Mg4VN4 (P-43m) (+2.4% biaxial strain in the (001) plane, other dimensions held) was studied in r2SCAN+rVV10, where its DOS within ~0.2 eV of EF equals 0.314 states/eV per atom, its spin polarization around the Fermi energy equals 100 % and its largest atomic spin magnetic moment equals 1.156 μ_B.
AgIn (P-6m2, hexagonal) (under uniaxial strain of +2% in the [11-20] direction) was studied in LDA, where its DOS within ~0.2 eV of EF equals 0.283 states/eV per atom, its strain energy per atom equals 1.186 meV atom⁻¹ and its uniaxial stress σ (positive in tension) equals 0.925 GPa.